Simulation summary

r2SCAN+U run on NiB4O7 [P6522] finished: m_e* = 3.20 m₀
DFT (r2SCAN) run on NbCrPt2 [P4/mmm] finished: Bader partial charge averaged over Nb sites = 1.29 e, Bader partial charge averaged over Cr sites = 0.80 e, Bader partial charge averaged over Pt sites = -1.05 e